Computed values

With r2SCAN+rVV10, we obtain for one He atom in Al₂O₃ (amorphous) (lowest-energy site in one cell, centered 2.5 Å from the nearest atom of the pristine glass, shortest contact He–O 2.53 Å) (remark: not checked against measurements; a learned potential made the glass) a dissolution energy (referenced to the free gas, negative if favorable) of 0.14 eV and a change in zero-point energy on dissolution of 0.05 eV.

With rev-vdW-DF2 on r2SCAN+rVV10 geometries, we obtain for one Ar atom in amorphous carbon hydrogenated to 36 at.% H (model composition C₉₆H₅₄) (lowest-energy site in one cell, centered 2.8 Å from the nearest atom of the pristine glass, shortest contact Ar–H 2.80 Å) (remark: not checked against measurements; the glass is a bond-switching model) a dissolution energy (referenced to the free gas, negative if favorable) of -0.27 eV.

Calculations on one Sr interstitial in organosilicate glass (SiCOH) with one CH3 per Si (defect charge +2, E_F at mid-gap, mean over cells (lowest-energy site in each)) with PBEsol on r2SCAN geometries (remark: not checked against measurements; the glass is a bond-switching model) yield an E_sol vs. bulk Sr of -0.81 eV and a solution energy relative to an isolated Sr atom of -2.62 eV.

With PBEsol on r2SCAN geometries, we obtain for Ru substituting for C (Ru_C) in Ta₂AlC in P6₃/mmc (remark: not checked against measurements) a dissolution energy of Ru with bulk Ru and diamond as reference states of 7.20 eV.

With RPBE on r2SCAN geometries, we obtain for an Ga atom dissolved interstitially in amorphous Ta₄N₅ (largest interstitial voids as initial sites, relaxed, arithmetic mean over sites) (remark: not checked against measurements; a learned potential made the glass; the glass settled further at some sites) an E_sol vs. bulk Ga of 1.36 eV.

With r²SCAN, we obtain for Ta substituting for Ti (Ta_Ti) in titanium disilicide in Fddd (chemical potentials bounded by the elemental phases or spontaneous vacancy formation, competing compounds not considered) (remark: not checked against measurements) an E_sol(Ta), Ti-rich, μ_Ta = E_bulk(Ta) of 0.10 eV and an E_sol(Ta), Si-rich, μ_Ta = E_bulk(Ta) of -1.48 eV.

With HSE06 on r2SCAN geometries, we obtain for an extra Mo atom in hydrogenated amorphous silicon carbide (SiC:H) with 42% H (defect charge +1, E_F at mid-gap, mean over cells (lowest-energy site in each)) (remark: not checked against measurements; the glass is a bond-switching model) a solution energy relative to an isolated Mo atom of -2.06 eV.

With RPBE on r2SCAN geometries, we obtain for Pt substituting for Ni (Pt_Ni) in nickel monosilicide in Pnma (chemical potentials bounded by the elemental phases or spontaneous vacancy formation, competing compounds not considered) (remark: not checked against measurements) an E_sol(Pt), Ni-rich, μ_Pt = E_bulk(Pt) of -0.26 eV and an E_sol(Pt), Si-rich, μ_Pt = E_bulk(Pt) of -1.19 eV.

With optB86b-vdW on r2SCAN geometries, we obtain for an Ag interstitial defect (Agᵢ) in Ti₂AlC in P6₃/mmc (remark: not checked against measurements) an impurity formation energy of Ag with μ_Ag = E_bulk(Ag) of 1.18 eV.

With DD-PBE0 on r2SCAN geometries, we obtain for one In interstitial in organosilicate glass (SiCOH) with one CH3 per Si (charge state 0, averaged over the lowest-energy site in each cell) (remark: not checked against measurements; the glass is a bond-switching model) a solution energy relative to an isolated In atom of 0.08 eV.

With PBEsol on r2SCAN geometries, we obtain for Ge substituting for Al (Ge_Al) in scandium trialuminide in Pm3̄m (chemical potentials bounded by the elemental phases or spontaneous vacancy formation, competing compounds not considered) (remark: not checked against measurements) an E_sol(Ge), Al-rich, μ_Ge = E_bulk(Ge) of 0.12 eV and an E_sol(Ge), Sc-rich, μ_Ge = E_bulk(Ge) of -0.51 eV.

With r²SCAN, we obtain for B trapped at a vacancy of Rh in RhAl in Pm-3m (B next to 8 Al and 6 Rh, including the vacancy's formation, B taken from B2H6 with release of H2, removed Rh referred to the pure element) (remark: not checked against measurements) an energy of solution ΔE_sol (ZPE not included) of 4.71 eV and a zero-point-corrected energy of solution ΔE_sol of 4.31 eV.

Calculations on one NO molecule in densified amorphous SiO2 (at one cell's lowest site, centred 2.58 Å from the nearest atom of the undisturbed glass, closest contact N to O 2.68 Å) with r2SCAN on r2SCAN+rVV10 geometries (remark: not checked against measurements; the glass is a bond-switching model; the search can miss sites where the gas takes an electron or reacts) yield a dissolution energy (referenced to the free gas, negative if favorable) of 0.10 eV.

With r2SCAN on r2SCAN+rVV10 geometries, we obtain for one Cl2 molecule in porous OSG (SiCOH) network of composition Si₂₇C₁₈O₄₅H₅₄ with three Si atoms for every two methyl groups (lowest-energy site in one cell, centered 2.83 Å from the nearest atom of the pristine glass, shortest contact Cl–O 2.86 Å) (remark: not checked against measurements; the glass is a bond-switching model; for the intact gas, which may also react with the glass) a dissolution energy (referenced to the free gas, negative if favorable) of -0.19 eV.

Calculations on an extra Al atom in amorphous Ti47N33O20 (relaxed from the largest voids, mean over sites) with r²SCAN (remark: not checked against measurements; a learned potential made the glass) yield an E_sol vs. bulk Al of 0.04 eV.

With PBEsol on r2SCAN geometries, we obtain for an W atom dissolved interstitially in amorphous Ni₆₀Nb₄₀ (largest interstitial voids as initial sites, relaxed, arithmetic mean over sites) (remark: not checked against measurements; a learned potential made the glass) an E_sol vs. bulk W of 0.97 eV.

With RPBE on r2SCAN geometries, we obtain for Fe substituting for Al (Fe_Al) in titanium trialuminide in I4/mmm (lowest-energy inequivalent site) (remark: not checked against measurements) a solution energy of Fe relative to bulk Fe and bulk Al of 1.04 eV.

With PBE0-D3(BJ) on r2SCAN+rVV10 geometries, we obtain for one He atom in hydrogenated amorphous silicon carbide (SiC:H) with 42% H (modelled as Si40C44H60) (at one cell's lowest site, centred 2.89 Å from the nearest atom of the undisturbed glass, closest contact He to H 2.89 Å) (remark: not checked against measurements; the glass is a bond-switching model) a dissolution energy (referenced to the free gas, negative if favorable) of -0.05 eV.

Calculations on an Zn atom dissolved interstitially in amorphous Al₂SiO₅ (charge state 0, averaged over the lowest-energy site in each cell) with PBEsol on r2SCAN geometries (remark: not checked against measurements; a learned potential made the glass) yield an E_sol vs. bulk Zn of 1.45 eV and a solution energy relative to an isolated Zn atom of -0.13 eV.

Calculations on a Ru substitutional (Ru_W) in wolfram in Pm3̄n (lowest-energy inequivalent site) with RPBE on r2SCAN geometries (remark: not checked against measurements) yield an impurity formation energy of Ru with μ_Ru = E_bulk(Ru) of -0.02 eV.

Calculations on boron trapped by the nickel vacancy in nickel monoaluminide in Pm3̄m (B with 8 Al and 6 Ni neighbors, incl. vacancy formation, μ_B from α-rhombohedral B, μ_Ni from pure Ni) with RPBE on rescaled r2SCAN geometries (remark: not checked against measurements) yield an energy of solution ΔE_sol (ZPE not included) of 2.65 eV.

Calculations on nitrogen trapped by the aluminum vacancy in copper dialuminide in I4/mcm (N coordination: 4 Al, incl. E_f(V_Al) vs. elemental Al, N source: N₂ gas) with RPBE on rescaled r2SCAN geometries (remark: not checked against measurements) yield an energy of solution ΔE_sol (ZPE not included) of 0.28 eV and a zero-point-corrected dissolution energy (zero-point term from r²SCAN) of 0.31 eV.

Calculations on an K atom dissolved interstitially in amorphous Zn₂SiO₄ (defect charge +1, E_F at mid-gap, mean over cells (lowest-energy site in each)) with HSE06 on r2SCAN geometries (remark: not checked against measurements; a learned potential made the glass) yield a solution energy relative to an isolated K atom of -3.25 eV.

With r2SCAN+rVV10, we obtain for one N2 molecule in amorphous Si4O5N2 (at one cell's lowest site, centred 2.75 Å from the nearest atom of the undisturbed glass, closest contact N to O 2.72 Å) (remark: not checked against measurements; a learned potential made the glass) a dissolution energy (referenced to the free gas, negative if favorable) of -0.11 eV and a change in zero-point energy on dissolution of 0.05 eV.

Calculations on Cu substituting for C (Cu_C) in hafnium(IV) carbide in Fm3̄m with PBEsol on r2SCAN geometries (remark: not checked against measurements) yield a dissolution energy of Cu with bulk Cu and diamond as reference states of 3.33 eV.

Calculations on carbon trapped by the ruthenium vacancy in ruthenium monosilicide in Pm3̄m (C with 2 Si and 3 Ru neighbors, including vacancy formation, C and Ru chemical potentials from diamond and pure Ru) with r²SCAN (remark: not checked against measurements) yield an energy of solution ΔE_sol (ZPE not included) of 4.49 eV.

With r2SCAN on r2SCAN+rVV10 geometries, we obtain for one H2O molecule in glassy SiO_x at x = 1.5 (Si₄₄O₆₆ structural model) (lowest-energy site in one cell, centered 2.69 Å from the nearest atom of the pristine glass, shortest contact H–O 1.88 Å) (remark: not checked against measurements; the glass is a bond-switching model) a dissolution energy (referenced to the free gas, negative if favorable) of -0.47 eV.

Calculations on an extra Li atom in amorphous Y2Si2O7 (charge +1, Fermi level at mid-gap, mean over cells' lowest sites) with DD-PBE0 on r2SCAN geometries (remark: not checked against measurements; a learned potential made the glass; the glass settled further in some cells) yield a solution energy relative to an isolated Li atom of -4.11 eV.

With r²SCAN, we obtain for an extra Si atom in amorphous TiSi (relaxed from the largest voids, mean over sites) (remark: not checked against measurements; a learned potential made the glass) an E_sol vs. bulk Si of 0.38 eV.

Calculations on an Co atom dissolved interstitially in amorphous HfSiO₄ (charge state 0, averaged over the lowest-energy site in each cell) with r2SCAN+rVV10 on r2SCAN geometries (remark: not checked against measurements; a learned potential made the glass; the glass settled further in some cells) yield an E_sol vs. bulk Co of 2.32 eV and a solution energy relative to an isolated Co atom of -2.57 eV.

With r²SCAN, we obtain for an Ba atom dissolved interstitially in amorphous Si₃N₄ (defect charge +2, E_F at mid-gap, mean over cells (lowest-energy site in each)) (remark: not checked against measurements; a learned potential made the glass; the guest binds to a flaw of the glass in some cells) an E_sol vs. bulk Ba of -0.74 eV and a solution energy relative to an isolated Ba atom of -2.75 eV.

With r2SCAN+rVV10, we obtain for one H2O molecule in amorphous TiO2 (at one cell's lowest site, centred 2.39 Å from the nearest atom of the undisturbed glass, closest contact H to O 1.56 Å) (remark: not checked against measurements; a learned potential made the glass; for the intact gas, which may also react with the glass) a dissolution energy (referenced to the free gas, negative if favorable) of -0.79 eV and a change in zero-point energy on dissolution of 0.12 eV.